Simulation summary

Cu2O in Cmcm, (100) surface, 11.0 Å film; DFT-PBEsol; specific surface energy 0.31 J m-2
Sr2HfS4 in Pbam, Te_S defect (next to 2 Hf), 1 in 16; DFT-r2SCAN; a-axis lattice constant 7.418 Å; lattice constant b 12.03 Å; unit-cell parameter c 4.017 Å; avg. dopant–NN distance (2 neighbors) 2.959 Å; change in average atomic volume 2.491 %